Calculations on the Sc-Sn pair (Sc_Hf–Sn_Hf) in monoclinic HfO2 (P21/c, #14) (charge 0, spin 1/2, about C1 symmetry, nucleus: Hf with 7 O at 2.04 to 2.23 Å, 2.23 Å from the atom with the most spin) with HSE06 yield a ∫(ρ↑ − ρ↓) dV over the atom's Voronoi cell of -0.012 electrons, a p contribution to the site's PAW-sphere spin magnetisation of -0.001 electrons and an integrated d spin density inside the atomic PAW sphere of -0.012 electrons.